Task: estimate the DFT (PBEsol) result for the band of the O-H stretch of hydrogen-bonded OH bonded to Si (the highest in wavenumber of 3 such; one mode per cell) at the reacting site before the step O-H* + (O)2Hf(NEtMe)2* → (O)3Hf(NEtMe)* + HNEtMe (earlier: Hf(NEtMe)4 binds at O-H and loses NEtMe as HNEtMe, then the grafted group loses NEtMe as HNEtMe to another O-H) on amorphous SiO<sub>2</sub> with 4.1 OH/nm² (slab model with a cell area of 1.5 nm²) (remark: such values missed their lab check in r2SCAN+rVV10; one small patch, and a learned potential made the glass).
Answer: wave number (harmonic) 3426 1/cm